## cubic V4C (#221)
LDA (VWN) results
theoretical band-gap energy: 0.00 eV

## rhombohedral Li2BiNbO6 (#148), +1% (0001) biaxial strain
HSE06@PBE results
theoretical band-gap energy: 2.64 eV

## orthorhombic AsSbSe3 (#62)
r²SCAN0 results
theoretical band-gap energy: 1.71 eV

## rhombohedral HfTi2Nb2N5 (#166), uniaxial ε_[11-20] = +2.4%, ε_⊥ = 0
DFT-PBEsol results
theoretical band-gap energy: 0.00 eV